compound, space group, functional, electron band mass [m₀]
LiN₃, R3̄m, r2SCAN, 1.60